First-principles data

## orthorhombic (Pca2_1) Hf₀.₅Zr₀.₅O₂(001) ferroelectric capacitor with Pt(110) electrodes at zero bias, 8 cation planes thick, ordered alloy, fcc Pt strained to fit the film, abrupt single-domain model, polarization counted from cubic fluorite, polarized from bottom to top, with one O vacancy in the outermost layer at the top interface, one per 79 Å², neutral cell, planes counted from the interface that the polarization points away from
r²SCAN+rVV10 results
remark: not checked against measurements; the electrode is strained by up to 5.7%; an electrode reconstructed
energy shift of the bands in cation layer 7 upon defect formation (EF set to zero): -0.17 eV
energy shift of the bands in cation layer 8 upon defect formation (EF set to zero): -0.09 eV